According to MACE-MPA-0 (machine-learned potential), Sn3SiO8 (P3m1) has an enthalpy of formation of -1.71 eV atom⁻¹.